Simulation summary

Crystal	Theory	Result
cubic HfN(100)/L-Mg₂NF(001) interface	r2SCAN+rVV10	shortest nearest-neighbour distance across the interface 2.18 Å; interface dipole Δ 0.936 eV
Pm-3m HfIr3(110) on Fm-3m LaN(100), fit 2	r2SCAN+rVV10	shortest nearest-neighbour distance across the interface 2.05 Å; interface dipole Δ 2.26 eV
hexagonal Mg(10-10)/cubic Dy₂O₃(110) interface	r2SCAN+rVV10	shortest nearest-neighbour distance across the interface 1.99 Å; interface dipole Δ 2.34 eV
Fm-3m ScSe(100) on P4/nmm WO3(001)	r2SCAN+rVV10	shortest nearest-neighbour distance across the interface 2.00 Å; interface dipole Δ -2.70 eV
monoclinic HfTe₃(001)/orthorhombic TlI(111) interface	r2SCAN+rVV10	shortest nearest-neighbour distance across the interface 3.55 Å; interface dipole Δ -0.0939 eV
orthorhombic Rh₂S₃(100)/spinel ZnCr₂O₄(100) interface	r2SCAN+rVV10	shortest nearest-neighbour distance across the interface 2.07 Å; interface dipole Δ -0.683 eV
tetragonal YSi₂(001)/monoclinic Pb₂O₃(10-1) interface	r2SCAN+rVV10	shortest nearest-neighbour distance across the interface 1.58 Å; interface dipole Δ -0.993 eV
MAX-phase Zr₂InN(0001)/rhombohedral Al₂O₃(0001) interface	r2SCAN+rVV10	shortest nearest-neighbour distance across the interface 2.54 Å; interface dipole Δ 1.39 eV
P-3m1 Ta2C(0001) on R-3m Sb2Te3(0001)	r2SCAN+rVV10	shortest nearest-neighbour distance across the interface 2.76 Å; interface dipole Δ 0.812 eV
orthorhombic OsAs₂(010)/trigonal SiO₂(10-10) interface	r2SCAN+rVV10	shortest nearest-neighbour distance across the interface 2.16 Å
cubic C(111)/rhombohedral Bi₂Te₂S(0001) interface	r2SCAN+rVV10	shortest nearest-neighbour distance across the interface 2.37 Å
α-MoGe₂(101)/rhombohedral GeTe(11-20) interface	r2SCAN+rVV10	shortest nearest-neighbour distance across the interface 2.52 Å
hexagonal CrSi₂(10-10)/cubic Si(110) interface	r2SCAN+rVV10	shortest nearest-neighbour distance across the interface 2.32 Å
P63/mmc Ho(10-10) on Fm-3m NaCl(100)	r2SCAN+rVV10	shortest nearest-neighbour distance across the interface 2.89 Å; interface dipole Δ 1.67 eV
fcc Cu(100)/cubic BaO(100) interface	r2SCAN+rVV10	shortest nearest-neighbour distance across the interface 1.99 Å; interface dipole Δ 2.80 eV
P63/mmc AlTi4N3(0001) on F-43m BeSe(110)	r2SCAN+rVV10	shortest nearest-neighbour distance across the interface 2.34 Å; interface dipole Δ 0.985 eV